Formula	Space group	Functional	Average volume per atom [Å³/atom]
LiEuAs	Pnma	r²SCAN	21.9
La2Cr2As2O3	I4/mmm	r²SCAN	16.9